r²SCAN run on Nb2RhSi2 [P4/mbm] finished: interband contribution to ε_2 at 3 eV = 17, interband contribution to ε_2 at 5 eV = 9.4
r²SCAN run on AlZn5 [P4/mmm, no. 123] finished: interband contribution to ε_2 at 0.5 eV = 192, interband contribution to ε_2 at 0.75 eV = 111, interband contribution to ε_2 at 1 eV = 40, interband contribution to ε_2 at 1.25 eV = 19, interband contribution to ε_2 at 1.5 eV = 9.8, interband contribution to ε_2 at 2 eV = 6.5
r²SCAN run on Ga3PtPdRhSc3 [P-6, no. 174] finished: interband contribution to ε_2 at 3 eV = 15, interband contribution to ε_2 at 5 eV = 8.4
r²SCAN run on GaPtMg2Sr [I4mm, no. 107] finished: interband contribution to ε_2 at 3 eV = 7.2, interband contribution to ε_2 at 5 eV = 3.6
r²SCAN run on GaAuCa2 [Amm2, no. 38] finished: interband contribution to ε_2 at 0.5 eV = 37, interband contribution to ε_2 at 0.75 eV = 38, interband contribution to ε_2 at 1 eV = 24, interband contribution to ε_2 at 1.25 eV = 17, interband contribution to ε_2 at 1.5 eV = 12, interband contribution to ε_2 at 2 eV = 9.0
r²SCAN run on AuCuPtTi [I-4m2, no. 119] finished: interband contribution to ε_2 at 0.5 eV = 59, interband contribution to ε_2 at 0.75 eV = 42, interband contribution to ε_2 at 1 eV = 28, interband contribution to ε_2 at 1.25 eV = 24, interband contribution to ε_2 at 1.5 eV = 27, interband contribution to ε_2 at 2 eV = 27
r²SCAN run on ZnNiMgSc [F-43m, no. 216] finished: interband contribution to ε_2 at 3 eV = 11, interband contribution to ε_2 at 5 eV = 5.9
r²SCAN run on Co4PrB [P6/mmm, no. 191] finished: interband contribution to ε_2 at 3 eV = 16, interband contribution to ε_2 at 5 eV = 7.4
r2SCAN+rVV10 run on Sr2PdSb3 [Pmm2] finished: interband contribution to ε_2 at 3 eV = 8.6, interband contribution to ε_2 at 5 eV = 7.0
r²SCAN run on La3CuAu2 [Cmmm] finished: interband contribution to ε_2 at 0.5 eV = 39, interband contribution to ε_2 at 0.75 eV = 28, interband contribution to ε_2 at 1 eV = 22, interband contribution to ε_2 at 1.25 eV = 17, interband contribution to ε_2 at 1.5 eV = 13, interband contribution to ε_2 at 2 eV = 17
r²SCAN run on Sn2Cu3Sr [C2/m, no. 12] finished: interband contribution to ε_2 at 0.5 eV = 54, interband contribution to ε_2 at 0.75 eV = 32, interband contribution to ε_2 at 1 eV = 24, interband contribution to ε_2 at 1.25 eV = 18, interband contribution to ε_2 at 1.5 eV = 16, interband contribution to ε_2 at 2 eV = 13
r²SCAN run on PbPdNa2 [C2/m, no. 12] finished: interband contribution to ε_2 at 0.5 eV = 51, interband contribution to ε_2 at 0.75 eV = 33, interband contribution to ε_2 at 1 eV = 21, interband contribution to ε_2 at 1.25 eV = 15, interband contribution to ε_2 at 1.5 eV = 16, interband contribution to ε_2 at 2 eV = 10
r²SCAN run on V2MoIn [P4/mmm] finished: interband contribution to ε_2 at 3 eV = 25, interband contribution to ε_2 at 5 eV = 12
r²SCAN run on AlAuPd [P-1, no. 2] finished: interband contribution to ε_2 at 0.5 eV = 52, interband contribution to ε_2 at 0.75 eV = 40, interband contribution to ε_2 at 1 eV = 33, interband contribution to ε_2 at 1.25 eV = 25, interband contribution to ε_2 at 1.5 eV = 20, interband contribution to ε_2 at 2 eV = 13
r²SCAN run on Sn2Ir [Cmce, no. 64] finished: interband contribution to ε_2 at 3 eV = 18, interband contribution to ε_2 at 5 eV = 15
r²SCAN run on SnPdSr [Pnma, no. 62] finished: interband contribution to ε_2 at 0.5 eV = 45, interband contribution to ε_2 at 0.75 eV = 45, interband contribution to ε_2 at 1 eV = 34, interband contribution to ε_2 at 1.25 eV = 26, interband contribution to ε_2 at 1.5 eV = 15, interband contribution to ε_2 at 2 eV = 11
r²SCAN run on Al3Zn5 [R-3m, no. 166] finished: interband contribution to ε_2 at 3 eV = 12, interband contribution to ε_2 at 5 eV = 1.6
r²SCAN run on HoPtAl [Pnma] finished: interband contribution to ε_2 at 3 eV = 12, interband contribution to ε_2 at 5 eV = 6.7
r²SCAN run on In3ZnSc5 [P6_3/mcm, no. 193] finished: interband contribution to ε_2 at 0.5 eV = 79, interband contribution to ε_2 at 0.75 eV = 53, interband contribution to ε_2 at 1 eV = 44, interband contribution to ε_2 at 1.25 eV = 32, interband contribution to ε_2 at 1.5 eV = 22, interband contribution to ε_2 at 2 eV = 11
r2SCAN+rVV10 run on Zr4CTe5 [C2/m, no. 12] finished: interband contribution to ε_2 at 3 eV = 9.9, interband contribution to ε_2 at 5 eV = 9.2
r²SCAN run on Sc4CSe2 [Cmmm, no. 65] finished: interband contribution to ε_2 at 3 eV = 7.4, interband contribution to ε_2 at 5 eV = 6.3
r²SCAN run on CaAu3Ga2 [P63/mmc] finished: interband contribution to ε_2 at 3 eV = 8.9, interband contribution to ε_2 at 5 eV = 5.2
r²SCAN run on In4AuMg5 [P4/mmm, no. 123] finished: interband contribution to ε_2 at 0.5 eV = 30, interband contribution to ε_2 at 0.75 eV = 25, interband contribution to ε_2 at 1 eV = 41, interband contribution to ε_2 at 1.25 eV = 48, interband contribution to ε_2 at 1.5 eV = 21, interband contribution to ε_2 at 2 eV = 14
r²SCAN run on InY6Se3S2 [C2/m, no. 12] finished: interband contribution to ε_2 at 3 eV = 5.2, interband contribution to ε_2 at 5 eV = 6.0
r²SCAN run on HfZr5N5 [C2/m] finished: interband contribution to ε_2 at 0.5 eV = 62, interband contribution to ε_2 at 0.75 eV = 46, interband contribution to ε_2 at 1 eV = 34, interband contribution to ε_2 at 1.25 eV = 31, interband contribution to ε_2 at 1.5 eV = 30, interband contribution to ε_2 at 2 eV = 18
r²SCAN run on Zn2Au2Cu3 [C2/m, no. 12] finished: interband contribution to ε_2 at 0.5 eV = 101, interband contribution to ε_2 at 0.75 eV = 60, interband contribution to ε_2 at 1 eV = 28, interband contribution to ε_2 at 1.25 eV = 16, interband contribution to ε_2 at 1.5 eV = 11, interband contribution to ε_2 at 2 eV = 6.1
r²SCAN run on SnAlHf4C2 [P-6m2, no. 187] finished: interband contribution to ε_2 at 0.5 eV = 35, interband contribution to ε_2 at 0.75 eV = 24, interband contribution to ε_2 at 1 eV = 28, interband contribution to ε_2 at 1.25 eV = 25, interband contribution to ε_2 at 1.5 eV = 20, interband contribution to ε_2 at 2 eV = 15
r²SCAN run on Sn4CuRh3Ca2 [P-4m2, no. 115] finished: interband contribution to ε_2 at 0.5 eV = 95, interband contribution to ε_2 at 0.75 eV = 52, interband contribution to ε_2 at 1 eV = 31, interband contribution to ε_2 at 1.25 eV = 23, interband contribution to ε_2 at 1.5 eV = 14, interband contribution to ε_2 at 2 eV = 9.0
r²SCAN run on LaBa3O4 [C2/m, no. 12] finished: interband contribution to ε_2 at 0.5 eV = 1.6, interband contribution to ε_2 at 0.75 eV = 0.59, interband contribution to ε_2 at 1 eV = 0.29, interband contribution to ε_2 at 1.25 eV = 0.24, interband contribution to ε_2 at 1.5 eV = 0.21, interband contribution to ε_2 at 2 eV = 0.14
r²SCAN run on Al11Ni4 [P-1, no. 2] finished: interband contribution to ε_2 at 0.5 eV = 106, interband contribution to ε_2 at 0.75 eV = 80, interband contribution to ε_2 at 1 eV = 63, interband contribution to ε_2 at 1.25 eV = 45, interband contribution to ε_2 at 1.5 eV = 40, interband contribution to ε_2 at 2 eV = 28
r2SCAN+rVV10 run on SnY2Sb [Cmcm, no. 63] finished: interband contribution to ε_2 at 0.5 eV = 17, interband contribution to ε_2 at 0.75 eV = 16, interband contribution to ε_2 at 1 eV = 14, interband contribution to ε_2 at 1.25 eV = 16, interband contribution to ε_2 at 1.5 eV = 15, interband contribution to ε_2 at 2 eV = 14
r²SCAN run on Ta9Ni2Se6 [P-62m, no. 189] finished: interband contribution to ε_2 at 3 eV = 13, interband contribution to ε_2 at 5 eV = 11